{"compound": "otherwise bare Ge(001)-(2×1)", "system": "reaction In(CH3)2* → InCH3* + CH3* (decomposition of an adsorbed fragment; the group's CH3 moves to a surface Ge atom that is three or more bonds from its site, and its In atom bonds to a surface Ge atom that is two bonds from its site) at the two atoms of one dimer (Ge-In(CH3)2 and Ge-CH3), lateral cell area of 2.56 nm²", "method": "r2SCAN+rVV10", "remark": "the reference surface relaxed to a lower form", "zero-point energy difference between transition state and initial state [eV]": -0.02, "ZPE contribution to the reaction energy ΔE [eV]": 0.04}
{"compound": "(Be, Si)-codoped w-AlN with Be on 16.7% and Si on 16.7% of cation sites", "system": "zero stress, single Al₃₂Be₈Si₈N₄₈ SQS, lowest-energy unconstrained switching path found, 48 f.u. reversed", "method": "LDA", "remark": "not checked against measurements", "energy barrier for polarization reversal [meV per formula unit]": 81.9}
{"compound": "CH₃Br(ads) on W(110)", "method": "rev-vdW-DF2", "shortest Br–W bond length between adsorbate and surface [Å]": 2.70, "maximum C-H bond length within the adsorbate [Å]": 1.10, "carbon–bromine bond length in the adsorbate [Å]": 2.07}
{"compound": "amorphous In-Ga-Zn oxide (In:Ga:Zn = 3:2:1)", "system": "O atom (bonded to 3 In and 1 Ga at 1.90 to 2.32 Å), defect-free, quenched sample 4", "method": "r2SCAN with semicore states", "remark": "such values missed their lab check; a learned potential made the glass", "C_Q(¹⁷O) [MHz]": 4.57}
{"compound": "amorphous mixed oxide of indium, gallium and zinc in the atomic proportions 2:3:1", "system": "12 O atoms (those within 4 Å of the defect) at interstitial H (charge -1; as H on metal; nearest metals Ga at 1.6 Å, Ga at 2.3 Å, Ga at 2.5 Å, Ga at 2.7 Å and Ga at 3.0 Å)", "method": "r²SCAN", "remark": "not checked against measurements; a learned potential made the glass; usually not the lowest form at this charge; without the cell's charged background, about 0.2 eV higher per unit of positive charge", "average O 1s XPS binding-energy shift (initial-state approximation, referenced to the same atoms without the defect) [eV]": -0.16}
{"compound": "CaF2", "space_group": "Fm-3m", "system": "vacancy of Ca next to interstitial F, charge -1, C3v symmetry, local vibrational mode: the only one, mainly a stretch of F-F", "method": "RPBE at r2SCAN's lattice", "remark": "the structure may be metastable in r2SCAN", "ν_harm [cm-1]": 818}
{"compound": "boron nitride", "space_group": "F4̄3m, cubic", "system": "C_B-Si_B pair, charge +1, spin 1/2, about Cs symmetry, nucleus: B with 4 N at 1.54 to 1.57 Å, 2.32 Å from the atom with the most spin, mean of 2 alike", "method": "PBEsol on HSE06 geometries", "remark": "this charge is never the stable one", "a_iso(¹¹B) [MHz]": 18.2, "¹¹B anisotropic hyperfine constant b (A∥ = a + 2b) [MHz]": 1.30, "nuclear quadrupole coupling constant of ¹¹B [MHz]": 0.43, "spin-up minus spin-down electron count in the atom's Voronoi cell [electrons]": 0.022}
{"compound": "crystalline germanium (Fd-3m) doped to 1.4×10²¹ cm⁻³ with substitutional sulfur (3.12 atomic percent)", "system": "periodically doped with neutral impurities, r2SCAN cell parameters from before doping, excluding SOC, CB edge read at the L point", "method": "r²SCAN", "remark": "not checked against measurements; its carriers are neither clearly free nor bound", "doping-induced valence band edge shift (aligned at the host cores) [eV]": -0.216, "valence-band-edge spectral weight after doping [%]": 90, "S character at the top of the valence band [%]": 3.2}